| Compound | Space group | Theory | Result |
|---|---|---|---|
| monoclinic Ca15Mg6Sb4As2S12 (302) surface | C2/m | r²SCAN+rVV10 | γ_surf 0.64 J/m² |
| trigonal K2Ba3F8 | P-3m1 | r²SCAN+rVV10 | shear modulus G 18 GPa; Young's modulus 49 GPa |
| ZnZr4N5 | P2/m | r²SCAN-L | net magnetic moment μ 0.00 Bohr magnetons per atom |
| K3Ga7Ge3 | P4/nmm | r²SCAN+rVV10 | mean surface energy of the equilibrium morphology 0.40 J/m²; proportion of the equilibrium particle surface occupied by the dominant facet type 59 %; equilibrium crystal shape (ECS) flatness 2.93; elongation ratio of the Wulff shape 1; equilibrium crystal shape (ECS) sphericity Ψ 0.74; formation energy of a 5-nanometer particle -0.116 eV atom⁻¹ |